Simulation summary

| crystal | functional | remark | 0 K thermochemical limit for the reaction [eV] |
|---|---|---|---|
| dissociative electron ionisation of isolated Ni(CO)3 (products: Ni(CO)2, CO⁺, 2 e⁻) | ωB97M-V//ωB97X-D3(BJ) | not checked against measurements | 15.49 |